## orthorhombic samarium iridium antimonide SmIrSb (space group No. 62), (001) surface, outermost layer IrSb, subsurface Sm
r2SCAN meta-GGA results
surface energy: 1.3 J/m²

## Na3As (space group P63/mmc), O on As's site, in the growth that favours it most
r2SCAN with HSE06 band edges results
formation energy with Fermi level in mid gap: 0.60 eV

## tetragonal hafnium zirconium carbide Hf4ZrC4 (space group No. 87), (110) surface, outermost layer half a layer of Zr, subsurface HfC
r2SCAN meta-GGA results
outer atoms move out from slab middle (Zr): -0.17 Å

## alpha-CoC2O4·2H2O, (20-1) surface, outermost layer CoC2O4, subsurface 2 H and, on the other side, outermost layer 2 H, subsurface O
r2SCAN+U+rVV10 results
mean surface energy: 0.37 J/m²
mean tensile surface stress averaged over directions: 0.6 N/m

## defect chalcopyrite cadmium gallium selenide, (102) surface, outermost layer Se, subsurface CdGa2Se3, from the bulk band edges
HSE06 hybrid DFT results
ionization energy: 6.7 eV

## diamond-cubic germanium, defect pair of a Ga substitutional and an As substitutional
r2SCAN meta-GGA results
lowest energy found relative to the nearest pair (charge 0, 4.01 Å apart): 0.28 eV
lowest energy found relative to the nearest pair (charge 0, 4.71 Å apart): 0.33 eV
lowest energy found relative to the nearest pair (charge 0, 5.68 Å apart): 0.35 eV

## pyrophyllite dehydroxylate (Al2Si4O11), native Al interstitial
r2SCAN+rVV10 with HSE06 band edges results
zero phonon line (electron capture at charge +2): 4.19 eV
relaxation energy (electron capture at charge +2): 2.02 eV
emission peak if radiative (electron capture at charge +2): 2.17 eV
emission width at 300 K (electron capture at charge +2): 0.84 eV

## LaZnGa (space group P63/mmc), (0001) surface, ending in half a plane of La over ZnGa
r2SCAN meta-GGA results
outer atoms move out from slab middle (La): -0.34 Å